Simulation summary

At the r2SCAN level, BiGaSbO6 (P-31c) shows a wavelength at the reflectance minimum of 410 nm and a dip reflectivity R_dip of 8 %.
At the HSE06 level, RbNa2TaSe4 (I-42m) shows a computed E_g (direct) of 2.88 eV, a bandgap calculated with spin–orbit coupling (SOC) of 2.80 eV and a computed direct band gap with SOC of 2.80 eV.
At the r2SCAN+U level, NaTi8O13 (P1) shows a principal component of the electric field gradient at the sodium site of -0.90 ×10²¹ V/m², a (V_xx − V_yy)/V_zz at the Na site of 0.48, a Na NQCC (absolute value) of 2.26 MHz and a Na NQR frequency ν_NQR (highest line) of 1.18 MHz.
At the r2SCAN level, GeV4Te4S4 (F-43m) shows a band center ε_5s − E_VBM of occupied Te states of -11.29 eV, an electron occupation of the 5p subshell per tellurium atom of 4.3, a band center ε_5p − E_VBM of occupied Te states of -2.83 eV, an electron occupation of the 3p subshell per sulfur atom of 4.5 and a band center ε_3p − E_VBM of occupied S states of -3.39 eV.